First-principles data

## an O vacancy with added H and F near the interface of amorphous SiO2 on amorphous InGaZnO4, 0.3 Å into the amorphous SiO2 from interface 1
r2SCAN results
remark: one site in one model; shallow levels aren't counted
only stable charge state within the gap of amorphous InGaZnO4: 2 e

## Ti on Ga's site near the interface of amorphous HfO2 on amorphous InGaZnO4, 2.9 Å into the amorphous InGaZnO4 from interface 1
HISS results
remark: one site in one model; shallow levels aren't counted
only stable charge state within the gap of amorphous InGaZnO4: 1 e